Mg2LaPt2 (No. 139)
functional: SG4
density of states within about 0.4 eV of the Fermi energy: 0.468 states/eV per atom

Sc2Ni6Si (No. 164), (0001) face, 15.9 Å film
functional: HSE06 hybrid DFT
remark: doubtful: it includes the strain energy of another functional's geometry
γ_surf: 1.49 J/m²